{"formula": "SrCaSn", "sg": "No. 62", "xc": "G0W0 from r2SCAN (with r2SCAN's spin-orbit coupling added)", "calculated spin-orbit-corrected G0W0 minimum direct gap [eV]": 0.81, "calculated direct QP gap minus fundamental QP gap (G_0W_0, SOC included) [eV]": 0.00}
{"formula": "K4Hf5O12", "sg": "No. 164", "xc": "G0W0 from r2SCAN (with r2SCAN's spin-orbit coupling added)", "calculated spin-orbit-corrected G0W0 minimum direct gap [eV]": 5.39, "calculated direct QP gap minus fundamental QP gap (G_0W_0, SOC included) [eV]": 0.00}
{"formula": "tetragonal GeO2", "xc": "G0W0 from r2SCAN (with r2SCAN's spin-orbit coupling added)", "calculated spin-orbit-corrected G0W0 minimum direct gap [eV]": 4.40, "calculated direct QP gap minus fundamental QP gap (G_0W_0, SOC included) [eV]": 0.00}
{"formula": "TlLaTiO4", "sg": "No. 129", "xc": "G0W0 from r2SCAN (with r2SCAN's spin-orbit coupling added)", "calculated spin-orbit-corrected G0W0 minimum direct gap [eV]": 3.79, "calculated direct QP gap minus fundamental QP gap (G_0W_0, SOC included) [eV]": 0.00}
{"formula": "ottemannite Sn2S3", "sg": "No. 62", "xc": "G0W0 from r2SCAN (with r2SCAN's spin-orbit coupling added)", "calculated spin-orbit-corrected G0W0 minimum direct gap [eV]": 1.30, "calculated direct QP gap minus fundamental QP gap (G_0W_0, SOC included) [eV]": 0.06}
{"formula": "FeSi-type RuSi", "sg": "P213", "xc": "G0W0 from r2SCAN (with r2SCAN's spin-orbit coupling added)", "calculated spin-orbit-corrected G0W0 minimum direct gap [eV]": 0.48, "calculated direct QP gap minus fundamental QP gap (G_0W_0, SOC included) [eV]": 0.11}
{"formula": "CdZn2Se3", "sg": "Imm2", "xc": "G0W0 from r2SCAN (with r2SCAN's spin-orbit coupling added)", "calculated spin-orbit-corrected G0W0 minimum direct gap [eV]": 2.15, "calculated direct QP gap minus fundamental QP gap (G_0W_0, SOC included) [eV]": 0.00}
{"formula": "SrTiN2", "sg": "No. 129", "xc": "G0W0 from r2SCAN (with r2SCAN's spin-orbit coupling added)", "calculated spin-orbit-corrected G0W0 minimum direct gap [eV]": 2.07, "calculated direct QP gap minus fundamental QP gap (G_0W_0, SOC included) [eV]": 0.02}